First-principles data

amorphous MgSiO3, reaction Si-O + H2 → Si-H + H-O of one molecule with one Si-O bond, at one 1.65 Å bond picked for a low transition state, with the attacked Si bonded to 4 O, and the leaving O to 1 Si and 2 Mg at angles of 93° and 113° to the bond, in the product
functional: r2SCAN+rVV10
remark: a learned potential made the glass; other bonds change too
Bader charge of the attacked Si: 3.11 e
Bader charge of the leaving O: -1.42 e
Bader charge of the molecule's attacking H: -0.72 e
Bader charge of the transferred H: 0.60 e